Calculated properties

DFT (PBEsol) gives NiCu₄Al₂ [#166] a density of states within about 0.2 eV of the Fermi energy of 0.374 states/eV per atom. rev-vdW-DF2 gives Sn3S4Te2 [P3m1] (on the lattice of Mo3S4Te2) a density of states within about 0.2 eV of the Fermi energy of 0.418 states/eV per atom. PBEsol+D3(BJ)+SOC gives cerium(III) nitride [#225] (ε_biax = +1% in the (111) plane) a density of states within about 0.2 eV of the Fermi energy of 1.685 states/eV per atom and an average Fermi velocity of 1.685 10⁵ m/s. AM05 predicts that LaRuAl [C2/m] has a density of states within about 0.2 eV of the Fermi energy of 0.625 states/eV per atom. OFR2 gives HfPd₇ [#225] (4.5 GPa) a density of states within about 0.2 eV of the Fermi energy of 0.871 states/eV per atom. DFT (r2SCAN) predicts that chromium monosilicide [#198] (ε_biax = -1.5% in the (110) plane) (remark: doubtful: the average over energy may be far from the value at the Fermi level itself, and can even change the other way) has a density of states within about 0.2 eV of the Fermi energy of 0.952 states/eV per atom. LAK gives W₂ReSSe₅ [#8] a density of states within about 0.2 eV of the Fermi energy of 0.426 states/eV per atom. hybrid DFT (HSE06) gives Ca3ScAu4 [P4/mmm] a density of states within about 0.2 eV of the Fermi energy of 0.452 states/eV per atom.